First-principles data

Sb2S3 (diantimony trisulfide), 2D form, +1.6% uniaxial strain along a shortest lattice vector / TPSS / ionization energy 5.6 eV
ScGeBiTe4, 2D form / vdW-DF2 (remark: doubtful) / ionization energy 6.2 eV
InBr3, sheet / HLE17 / ionization energy 9.1 eV
ordered GaTe0.25Se0.25S0.5, 2D form, +1.5% uniaxial strain along a shortest lattice vector, other dimensions held / PBEsol (remark: doubtful) / ionization energy 5.8 eV